First-principles data

| formula | symmetry | system | functional | remark | intragrain lattice thermal conductivity along a for a grain size of 100 nm [W m⁻¹ K⁻¹] | intragrain lattice thermal conductivity along b for a grain size of 100 nm [W m⁻¹ K⁻¹] | grain-interior phonon thermal conductivity parallel to c at 100 nm grain size [W m⁻¹ K⁻¹] |
|---|---|---|---|---|---|---|---|
| Ti(AsO4)F | C2/c | at 300 K | r²SCAN | - | 5.6 | 2.2 | 5.5 |
| Ba5CrN5 | C2/m | at T = 600 K | r2SCAN+rVV10 | - | 1.4 | 1.4 | 0.63 |
| Zn5TeSe4 | I-4m2 | at T = 600 K | r²SCAN | - | 3.5 | 3.5 | 2.2 |
| Ba3Mo2O9 | R-3c | at T = 300 K | r²SCAN | - | 1.0 | 1.0 | 1.3 |
| Mg2ZnO3 | Cc | at T = 300 K | r²SCAN | - | 14 | 12 | 16 |
| BaSr3Si2 | Pmc21 | at T = 600 K | r²SCAN | - | 0.56 | 0.52 | 0.50 |
| scheelite-type praseodymium orthoarsenate | - | at T = 300 K | r²SCAN | - | 6.0 | 6.0 | 4.4 |
| Y2ZrS5 | Pnma | at T = 600 K | r²SCAN | - | 1.2 | 1.6 | 1.6 |
| Mg2P2Se6 | C2/m | at T = 600 K | r2SCAN+rVV10 | - | 2.5 | 2.4 | 0.66 |
| Sr2Sn3O8 | C2/m | at T = 300 K | r²SCAN | - | 4.0 | 5.6 | 6.2 |
| ZnCO3 (zinc(II) carbonate) | Pnma | at T = 300 K | r²SCAN | - | 2.6 | 2.6 | 2.6 |
| MnTeSe4 | C2/m | at T = 300 K | r2SCAN+rVV10 | metallic, and in good metals electrons carry most of the heat; the lattice part leaves out scattering by electrons, so may be too high | 1.5 | 5.9 | 4.5 |
| Co2GeO3 | P-1 | at 600 K | r2SCAN+U | - | 2.1 | 1.6 | 2.2 |
| Cu2Al2Se3S | C2 | at 300 K | r²SCAN | - | 2.5 | 2.5 | 2.3 |
| Sr5CaS6 | C2/m | at T = 300 K | r2SCAN+rVV10 | - | 4.2 | 3.9 | 4.3 |
| monoclinic SiAs | C2/m | at 600 K | r2SCAN+rVV10 | - | 1.6 | 14 | 2.4 |
| NiP2S6 | C2 | at T = 600 K | r2SCAN+rVV10 | - | 4.0 | 3.8 | 1.0 |
| LaOBr (lanthanum oxide bromide) | P4/nmm | at T = 300 K | r²SCAN | - | 5.2 | 5.2 | 1.5 |
| TaO2 | Pbca | at 300 K | r²SCAN | - | 6.3 | 6.5 | 6.7 |
| Y2NiCoO6 | P21/c | at T = 600 K | r2SCAN+U | - | 3.0 | 3.0 | 3.3 |
| ZnSiTeO6 | P-31c | at T = 300 K | r²SCAN | - | 6.4 | 6.4 | 3.7 |
| GaCrS3 | Pnma | at 300 K | r²SCAN | - | 3.2 | 17 | 3.8 |
| CsAgO | I4/mmm | at T = 300 K | r2SCAN+rVV10 | - | 1.1 | 1.1 | 1.4 |
| CaAl9ZrO15(BO3) | P63/m | at 300 K | r²SCAN | - | 3.9 | 3.9 | 6.3 |